With MACE-MPA-0 (machine-learned potential), we obtain for AuRhGeSe4 (Imma) a bulk modulus of 72 GPa.

Calculations on TiP4 (Cmmm) with PBEsol yield a bulk modulus of 110 GPa.

Calculations on Ni3Fe3Cu2 (Cmmm) with PBEsol yield a bulk modulus of 198 GPa.

Calculations on Sr6SnGeO2 (Imm2) with MACE-MPA-0 (machine-learned potential) yield a bulk modulus of 47 GPa.

Calculations on ScPt3Ga3 (R-3) with MACE-MPA-0 (machine-learned potential) yield a bulk modulus of 123 GPa.

Calculations on Mn2Fe2Co3 (I4/mmm) with PBEsol yield a bulk modulus of 226 GPa.

With r2SCAN, we obtain for Sc2IrNi3 (R-3m) a bulk modulus of 177 GPa.

Calculations on MgPtPdAl (F-43m) with PBEsol yield a bulk modulus of 154 GPa.

With PBEsol, we obtain for Sc4AgCu2Ga (R-3m) a bulk modulus of 94 GPa.

With PET-MAD-S 1.6 (machine-learned potential), we obtain for TiSiC2 (Pmc21) (remark: doubtful: the cell is unstable against strain in DFT) a bulk modulus of 148 GPa.

Calculations on ZrPt6Zn5 (Cmmm) with PBEsol yield a bulk modulus of 199 GPa.

Calculations on CdHg2Se3 (Cc) with MACE-MPA-0+D3(BJ) (machine-learned potential) yield a bulk modulus of 43 GPa.

Calculations on Sc4SbS2 (Cmcm) with PET-MAD-S 1.6 (machine-learned potential) yield a bulk modulus of 85 GPa.

With PET-OMat-S (machine-learned potential), we obtain for CoNiB2 (Pmc21) a bulk modulus of 278 GPa.

Calculations on Pt4NiPd5Cu2 (I4/mmm) with EAM (force field) yield a bulk modulus of 198 GPa.

With PBEsol, we obtain for AlBiO4 (Cmmm) a bulk modulus of 182 GPa.

Calculations on W3Mo2S6Se4 (Cm) with PET-OMat-S+D3(BJ) (machine-learned potential) yield a bulk modulus of 55 GPa.

Calculations on silicon monotelluride (Cmc21) with r²SCAN+D3(BJ) yield a bulk modulus of 28 GPa.

With HSE06, we obtain for KMgSbBr5Cl (P1) a bulk modulus of 13 GPa.

With PET-MAD-S 1.6 (machine-learned potential), we obtain for Mg3SnSTe3 (Cm) a bulk modulus of 41 GPa.

Calculations on Pd3In (Pm-3m) with r2SCAN yield a bulk modulus of 162 GPa.

With r2SCAN, we obtain for Hf2TiN2 (C2/m) a bulk modulus of 218 GPa.

Calculations on HfTaSe2Te2 (Cm) with rVV10 yield a bulk modulus of 36 GPa.

With PBEsol, we obtain for Fe2Co2Pd (I4/mmm) a bulk modulus of 209 GPa.

Calculations on Sc2ZrO (Cmmm) with MACE-MPA-0 (machine-learned potential) yield a bulk modulus of 113 GPa.

Calculations on BaSrNiSbO6 (F-43m) with r2SCAN yield a bulk modulus of 160 GPa.

With PBEsol, we obtain for ZrTi2Fe3 (P4/mmm) a bulk modulus of 195 GPa.

With PBEsol, we obtain for Zr3ZnO (Cmcm) a bulk modulus of 145 GPa.

With r2SCAN, we obtain for BeHg3Te4 (I-42m) a bulk modulus of 44 GPa.

With PBEsol, we obtain for Sc2InSe (R-3m) a bulk modulus of 76 GPa.

With PBEsol, we obtain for Zr4CoNiPt2 (Pm) a bulk modulus of 165 GPa.

With PBEsol, we obtain for Co3Ag2Cu2 (I4mm) a bulk modulus of 166 GPa.